We ran RPBE on rescaled r2SCAN geometries on a freestanding [2-1-10]-oriented nanowire, 2.12 nm in diameter, of osmium (No. 194) (69 atoms per unit cell, T = 300 K, transport along the wire axis) (remark: not checked against measurements; the k-mesh may miscount a channel) and found that its ballistic Landauer conductance is 55.1 G₀, its ballistic conductance per unit cross-sectional area is 1.19 ×10¹⁵ S/m², its area-normalized ballistic conductance relative to bulk is 1.02 and its fraction of bulk conductivity at the same constant scattering time is 0.736.